Computed values

Formula & Space group & Method & Atomic volume [Å³ per atom] \\
\hline
NaAg2SbS4 & I-42m & WC & 25.1 \\